Simulation summary

compound & symmetry & system & method & remark & result & measured \\
\hline
Zr2Mn3Os & P63/mmc & - & DFT (r2SCAN) & - & shear elastic modulus 79 GPa; elastic modulus (E) 198 GPa & - \\
MoCrP2 & Pmn21 & - & DFT (r2SCAN) & - & volume 14 Å³/atom & - \\
LiIn2S3Br & Ima2 & - & hybrid DFT (HSE06) & - & calculated band gap 3.0 eV & - \\
Zn2SiO4 & R-3 & substitutional titanium on the silicon site & r2SCAN, against HSE06's band edges & - & donor ionization energy 4.29 eV; deepest defect level measured from the nearest band edge 0.55 eV; photon energy ħω_max at the maximum of the defect emission band 3.29 eV; classical capture barrier height in the configuration coordinate diagram 2.71 eV & - \\
ZrNi2Si2 & I4/mmm & bromine interstitial & DFT (r2SCAN) & with the framework broken & E_bind (single Br interstitial) -6.72 eV & - \\
SrNb2O4 & Pbcm & - & DFT (r2SCAN) & - & ρ_calc 5.97 g/cc; signed distance to the hull of all other phases (positive above) -28 meV atom⁻¹; cohesive energy of the solid 6.61 eV atom⁻¹ & - \\
antiperovskite Ca3PbO & Pm-3m & (210) surface & r2SCAN+rVV10 & - & specific surface energy 1.2 J m-2 & - \\
Y12MgCo5 & Immm & - & DFT (r2SCAN) & - & net magnetic moment μ 0.0 μB/atom & - \\
BaAg7Cl12 & Im-3 & - & r2SCAN+rVV10 & - & volume 23 Å³/atom & - \\
zinc-blende CdSe & F-43m & - & derived from HSE06, and from the study of doping limits (r2SCAN, against HSE06's band edges) & - & energy difference between the n-type and p-type doping limits 2.65 eV & - \\
Cu2MgSiSe4 & Pmn21 & - & HSE06 with spin-orbit coupling where it matters, averaged at 300 K, over all directions & - & avg. mh* at the HSE06 level 0.76 m_e & - \\
MoTeSe & Pnma & - & r2SCAN+D4 & - & K0 39 GPa & - \\
Bi7FeSb24S48 & P1 & - & r2SCAN+rVV10 & - & calculated band gap 0.8 eV & - \\
HfZrO & P21/c & (111) surface & DFT (r2SCAN) & - & specific surface energy 2.0 J m-2 & - \\
CuSi2P3 & Cc & (010) surface plane & HSE06, as a correction to r2SCAN+rVV10 & - & HSE06 ionization potential 5.19 eV; electron affinity χ calculated with HSE06 4.22 eV & - \\
LiNb8O10 & I41/amd & - & DFT (r2SCAN) & - & volume 12 Å³/atom & - \\
ZrCuSiAs & P4/nmm & (110) surface & DFT (r2SCAN) & - & specific surface energy 1.5 J m-2 & - \\
cubic perovskite SrSiO3 & - & substitutional boron on the silicon site & derived from HSE06, and from the study of a defect (r2SCAN, against HSE06's band edges, with one trapped carrier's self-interaction removed) & - & impurity acceptor level depth, measured from the closest band edge 1.12 eV & - \\
Zr11Os4 & Fm-3m & - & DFT (r2SCAN) & - & shear elastic modulus 42 GPa; elastic modulus (E) 116 GPa & - \\
beta-Ga2Se3 & Cc & - & DFT (r2SCAN) & - & clamped-ion dielectric permittivity ε(∞) 6.94; lowest optical phonon frequency at Γ 55 cm⁻¹; top of the phonon spectrum at Γ with the LO–TO correction applied 298 cm⁻¹ & Ga2Se3 (phase not stated): electronic permittivity 8.9 \\
half-Heusler LiCdP & - & - & DD-r2SCANH with spin-orbit coupling & - & smallest vertical gap relative to the band gap Eg, both from DD-r2SCANH 0.00 eV & - \\
Y8Rh5C12 & C2/m & - & DFT (r2SCAN) & - & K0 117 GPa & - \\
La4IrGa3 & Pmm2 & - & r2SCAN+rVV10 & - & net magnetic moment μ 0.0 μB/atom & - \\
YNi4In6 & P-6m2 & (11-21) surface plane, spin-restricted & DFT (r2SCAN) & - & specific surface energy 1.1 J m-2 & - \\